First-principles data

GaTeCl in Pnnm, no. 58, two-dimensional structure, 3 layers by r²SCAN+D3(BJ) -> electron affinity 4.22 eV
CaCuP in P63/mmc, (11-20) surface, 8.1 Å film by DFT-PBEsol -> electron affinity 3.00 eV
indium antimonide-I(110) slab, 11.6 Å film by DFT-PBEsol -> electron affinity 4.02 eV [experiment: electron affinity 4.59 eV (single crystal, (110) face, photoelectric threshold minus gap)]
ordered GeSe$_{0.5}$S$_{0.5}$, two-dimensional structure by optB86b-vdW -> electron affinity 3.38 eV
scheelite-type PbWO4 in I41/a, (001) surface, 9.2 Å film by DFT-PBE -> electron affinity 3.93 eV
rhombohedral aluminum carbide(11$\bar{2}$0) slab, 6.6 Å film by PBE+D3(BJ) -> electron affinity 3.22 eV
Ba$_{2}$SnO$_{4}$ (barium orthostannate), thin (001)-oriented layer, about 13 Å thick by DFT-PBEsol -> electron affinity 1.29 eV
vacancy-ordered double perovskite Cs2SnCl6 in Fm-3m, (111) surface, 11.9 Å film by DFT-r2SCAN -> electron affinity 3.75 eV
rocksalt magnesium sulfide(001) slab, 10.4 Å film by r²SCAN+rVV10 -> electron affinity 2.37 eV
skippenite (Bi2Se2Te) in R-3m, sheet, 2 layers by r²SCAN+D4 -> electron affinity 4.73 eV
AlNbO4 in Pbcn, (010) surface, 5.6 Å film by DFT-PBEsol -> electron affinity 3.55 eV
zincblende aluminum phosphide(110) slab, 15.6 Å film by r²SCAN+rVV10 -> electron affinity 4.46 eV